Computed values

DFT-PBEsol gives full-Heusler TiMn2Al (110) (6.2 Å film) (remark: doubtful) a surface energy of 2.55 J/m^2.
DFT-PBEsol predicts that the (010) surface of Au4ZnGe (Fddd) (6.7 Å film) has a surface energy of 0.98 J/m^2.
PET-OMAD-S (machine-learned potential) gives the (101) surface of MgY8S4 (I4/m) (11.0 Å film) a surface energy of 1.06 J/m^2.
DFT-PBEsol gives Pt5AgZn6 (010) (Cmmm, #65) (12.0 Å film) a surface energy of 1.79 J/m^2.
DFT-PBEsol predicts that Zr2Ti2CrN5 (110) (I4/mmm, #139) (6.6 Å film) has a surface energy of 1.35 J/m^2.
PET-OMAD-S (machine-learned potential) gives Mg2YPd4Al (10-10) (R-3m, #166) (3.9 Å film) a surface energy of 1.32 J/m^2.
DFT (r2SCAN) gives MgLaZn2In (100) (I-4m2, #119) (4.4 Å film) a surface energy of 1.06 J/m^2.
DFT (r2SCAN) predicts that Ti4CrGa3 (100) (I4/mmm, #139) (10.7 Å film) has a surface energy of 1.87 J/m^2.
DFT (LDA) predicts that the (11-20) surface of HfZrAsP (R3m) (7.3 Å film) (remark: doubtful: it includes the strain energy of another functional's geometry) has a surface energy of 2.00 J/m^2.
DFT (r2SCAN) gives the (100) surface of B5P2AsSb2 (C2) (11.5 Å film) a surface energy of 1.91 J/m^2.
hybrid DFT (HSE06) predicts that Nb5V (100) (C2/m, #12) (4.8 Å film) (remark: doubtful: it includes the strain energy of another functional's geometry) has a surface energy of 2.20 J/m^2.
HSEsol predicts that WTiO4 (010) (P21212, #18) (9.9 Å film) (remark: doubtful: it includes the strain energy of another functional's geometry) has a surface energy of 0.47 J/m^2.
hybrid DFT (HSE06) gives the (100) surface of NbVB (I4/mmm) (4.9 Å film) (remark: doubtful: it includes the strain energy of another functional's geometry) a surface energy of 3.59 J/m^2.
hybrid DFT (HSE06) predicts that Si4C3Ge (010) (Pmn21, #31) (11.5 Å film) (remark: doubtful: it includes the strain energy of another functional's geometry) has a surface energy of 1.31 J/m^2.
HISS predicts that the (0001) surface of Cs2ThI6 (P-3m1) (20.5 Å film) (remark: doubtful: it includes the strain energy of another functional's geometry) has a surface energy of 0.02 J/m^2.
BEEF-vdW gives Sc3Ni2Ga (110) (P4/mmm, #123) (9.0 Å film) (remark: doubtful: it includes the strain energy of another functional's geometry) a surface energy of 1.31 J/m^2.